DFT results

α-PbO2-type TiO2 with 4 Si for Ti in 8 formula units (one quasi-random cell, stress-free) was studied in r²SCAN+rVV10 (remark: this method missed its lab check; these methods wrongly put other TiO2 phases below rutile; the α-PbO2-type cell's phonons weren't tested), where its energy relative to the rutile phase equals 2.4 meV per formula unit.
Within r²SCAN, polar o-Hf0.5Zr0.5O2 with 6.25% of the cations replaced by Ce (Hf15Zr15Ce2O64 SQS supercell, one configuration, matched to the polar phase's (111) plane at -1% biaxial strain, own lowest-energy orientation) (remark: not checked against measurements) is found to have an energy relative to the polar Pca21 film of 0.0 meV per formula unit.
Within RPBE//rev-vdW-DF2, the reaction HCOOH* → HCOO* + H* on Rh(111) precovered with 6.0 CO per nm² (1.01 nm² cell) (remark: the clean surface's value is doubtful) is found to have an energy of the transition state less that on the clean surface, both relative to the gas of 0.18 eV.
Within r²SCAN, Sb on Si's site in β-Si3N4 [P63/m] (net spin 1 μB at charge 0 and 0 μB at charge -1, in a metastable form at charge 0) (remark: it has rearranged away from the named sites; one charge is never the lowest (negative U); such barriers missed their lab check, and real ones can be far lower) is found to have a classical capture barrier from the configuration-coordinate curves (electron capture at charge 0) of 2.24 eV and a Marcus capture barrier (hole capture at charge -1) of 0.04 eV.
the gas-phase silylation ZnCl2 + Si2H6 → Zn(SiH3)Cl + SiH3Cl was studied in PW6B95-D3(BJ)//ωB97X-D3(BJ) (remark: not checked against measurements), where its activation enthalpy at 298 K (from separated reactants, singlet path) equals 104.7 kJ/mol.
InP (F-43m) with Cd replacing 1.56% of the In atoms (3.1×10²⁰ cm⁻³) (neutral dopant repeated periodically, cell clamped at the dopant-free r2SCAN+rVV10 lattice, SO coupling ignored) was studied in LAK on r²SCAN geometries (remark: not checked against measurements), where its number of free holes per dopant equals 1.
gaseous NiCl2(SMe2) (name: dichloro(dimethyl sulfide)nickel) was studied in ωB97M-V//ωB97X-D3(BJ), where its change in the anion's energy on relaxing from the neutral's geometry equals -0.10 eV.
Within transition-state theory on r²SCAN+rVV10 with PBEsol's prefactor, a single Ru adatom on 2 ML pseudomorphic Rh/Ru(0001) (remark: not checked against measurements; the program warned about an electronic state; functionals disagree on its spin; the slab's magnetism may be an artefact; the added element's arrangement is assumed) is found to have a rate per path of hopping in the easiest direction (25 °C) of 2.9e+09 s⁻¹, a rate per path of hopping in the easiest direction (100 °C) of 1.3e+10 s⁻¹, a rate per path of hopping in the easiest direction (250 °C) of 6.6e+10 s⁻¹ and a rate per path of hopping in the easiest direction (400 °C) of 1.7e+11 s⁻¹.
Within CCSD(T)//ωB97X-D3(BJ), the gas-phase dissociative ionization e⁻ + RuCl → Ru⁺ + Cl + 2 e⁻ (remark: not checked against measurements; an atom's spin-orbit lowering may be too small) is found to have a thermochemical threshold energy at 0 K of 10.85 eV.
Within transition-state theory on RPBE//r²SCAN+rVV10, the reaction CH3* + H* → CH4(g) (recombinative desorption) at two bonded surface atoms (Si-CH3 and Si-H) on otherwise hydrogen-covered silicon (110) surface (surface supercell of 1.25 nm²) (remark: r2SCAN+rVV10 missed its lab check on barriers) is found to have a log10 of the rate constant of crossing the barrier in s⁻¹ (from the start of the path, 400 °C) of -7.6, a log10 of the rate constant of crossing the barrier in s⁻¹ (from the start of the path, 600 °C) of -2.8, a log10 of the rate constant of crossing the barrier in s⁻¹ (from the start of the path, 800 °C) of 0.2 and a log10 of the rate constant of crossing the barrier in s⁻¹ (from the start of the path, 1000 °C) of 2.3.
Within r²SCAN+rVV10, polar orthorhombic (Pca21) ZrO2 ((111) layer strained biaxially by +2%, no domain walls, long axis as 1 and polarization direction as 3, fluorite taken as the nonpolar reference) (remark: not checked against measurements) is found to have an elastic constant C44 of 81 GPa, an elastic constant C55 of 70 GPa and an elastic constant C66 of 108 GPa.
Within RPBE//rev-vdW-DF2, the elementary step MoO2I2* → MoO2I* + I* on O-covered Mo(110) with 10.7 preadsorbed O atoms per nm² (A = 1.12 nm²) (remark: this method puts whole depositions too far uphill; the layer rearranges into a higher form than its reference, and a lower one may exist; it may split as it lands; the layer has a lower arrangement that the search missed) is found to have a reaction energy (each species adsorbed separately) of -0.52 eV.
Within GGA-PBEsol, LiIn [Fd-3m] (r2SCAN structure) (remark: the lattice has imaginary phonons at 295 K in one or more functionals) is found to have a mean Fermi velocity of 7.73 ×10⁵ m/s.
Within r²SCAN+rVV10, a surface Ni atom (bonded to 6 Al and 4 Ni, and to 2 C of the adsorbate; 0.1 Å above the adsorbate-free surface's top heavy atom; one of 2 alike) beside intact adsorbed CpH on bare NiAl(110) (coverage 1.08 per nm²) is found to have a shortest bond length Ni-Al of 2.48 Å, a longest bond length Ni-Al of 2.59 Å, a shortest bond length Ni-Ni of 2.88 Å, a longest bond length Ni-Ni of 3.05 Å, a shortest bond length Ni-C (to the adsorbate) of 2.03 Å and a longest bond length Ni-C (to the adsorbate) of 2.16 Å.
The initial uptake of WOCl4 with no inhibitor on clean W(110) vs. a-Si3N4 bearing 4.3 NH2/nm² and 4.3 NH/nm² (precursor pressure at the surface 10 Pa) was studied in transition-state theory on rev-vdW-DF2//r²SCAN+rVV10 (no better than guessing on published processes) (remark: this method missed its lab check on sticking probabilities; first steps on ideal surfaces, not a film's selectivity; one patch of a glass that a learned potential made; the slab has a lower form; this approach missed its lab check on selectivity; uptake on W(110) may be too high), where its log10 of the uptake rate on W(110) over that on Si3N4 (250 °C) equals 0.0, its log10 of the uptake rate on W(110) over that on Si3N4 (400 °C) equals 0.1 and its log10 of the uptake rate on W(110) over that on Si3N4 (550 °C) equals 0.3.
A complex of interstitial oxygen and interstitial oxygen (O_i–O_i) in monoclinic HZO [#7] (polar orthorhombic polymorph, (001) planes occupied alternately by hafnium and zirconium, defect with net charge +1, electron spin 1/2 and symmetry close to C1) was studied in HSE (remark: this charge is never the stable one), where its net spin on all the Hf atoms equals -0.01 electrons, its net spin on all the O atoms equals 1.01 electrons and its net spin on all the Zr atoms equals -0.01 electrons.
Within harmonic transition-state theory on r²SCAN+rVV10//rev-vdW-DF2, the AlH(CH3)2Cl* + TiCl3* ⟶ Ti(CH3)Cl3* + AlH(CH3)Cl* step at the Al-terminated γ-TiAl (110) slab (remark: the same calculation in rev-vdW-DF2 missed its lab check on barriers; the slab's lower magnetic state isn't used) is found to have a log10 of the backward rate constant in s⁻¹ (300 °C, per site at unit coverages) of 3.5.
A nitrogen-on-oxygen substitution (N_O) in tetragonal rutile stannic oxide (uncharged, spin moment 1 μB per defect, 1e20 defects per cm³) was studied in HSE06 (partly with r²SCAN force constants) + T-matrix and Boltzmann transport (remark: the same calculation in r2SCAN missed its lab check; leaves out scattering by the defect's spin or reorientation), where its mean phonon-defect scattering rate (1.5 THz) equals 0.10 ns⁻¹, its mean phonon-defect scattering rate (2 THz) equals 0.38 ns⁻¹, its mean phonon-defect scattering rate (3 THz) equals 3.4 ns⁻¹, its mean phonon-defect scattering rate (4 THz) equals 6.0 ns⁻¹, its mean phonon-defect scattering rate (6 THz) equals 5.2 ns⁻¹ and its mean phonon-defect scattering rate (8 THz) equals 22 ns⁻¹.
Interstitial silicon (Si_i) in 4H-silicon carbide (total magnetic moment 0 μB for q = +4 and 1 μB for q = +3, metastable configuration at q = +3) was studied in HISS (remark: one charge is never the lowest (negative U); an unsure charge correction; such barriers missed their lab check, and real ones can be far lower), where its Marcus capture barrier (electron capture at charge +4) equals 0.96 eV and its classical capture barrier from the configuration-coordinate curves (hole capture at charge +3) equals 1.28 eV.
W_In + H near the interface of amorphous Al2O3 on amorphous In3GaZn2O8 (at a depth of 2.5 Å in amorphous In3GaZn2O8 from interface 1) was studied in HSE (remark: one site in one model), where its net spin moment (charge state +2) equals 0.00 μB.
the gas-phase dissociative ionization e⁻ + iBu → iPr⁺ + CH2 + 2 e⁻ (parent molecule: isobutyl radical) was studied in B2GP-PLYP-D3(BJ)//ωB97X-D3(BJ) (remark: not checked against measurements), where its thermochemical threshold energy at 0 K equals 11.35 eV.
the Σ25 (534)[11-2] symmetric tilt grain boundary in rock-salt TiN was studied in GGA-PBEsol (remark: not checked against measurements), where its grain boundary energy equals 2.563 J/m².
the reaction Ir(acac)3(g) + Al(CH3)3(g) → IrAl(s) + 6 C2H4(g) + 6 CO(g) + 3 H2(g) (acac: acetylacetonate) was studied in r²SCAN+rVV10//rev-vdW-DF2 (remark: this method missed its lab check, putting depositions too far uphill), where its electronic reaction energy equals 10.58 eV, its reaction free energy with each gas at 1 bar (200 °C) equals 0.06 eV, its reaction free energy with each gas at 1 bar (300 °C) equals -1.85 eV and its reaction free energy with each gas at 1 bar (400 °C) equals -3.74 eV.
Within rev-vdW-DF2//r²SCAN+rVV10, the reaction OH* + PhSH → SPh* + H2O (PhSH = benzenethiol) on amorphous Al2O3 surface with an OH density of 7.2 nm⁻² (supercell area of 1.11 nm²) (remark: not checked against measurements; one patch of a glass that a learned potential made; the slab has a lower form) is found to have a reaction energy (from the separated reactants to the adsorbed products) of -0.35 eV, a reaction energy (from the separated reactants to the separated products) of 0.04 eV, a reaction energy (from the separated reactants to the separated products, with the surface annealed) of -0.05 eV and a desorption energy of the gaseous product of 0.39 eV.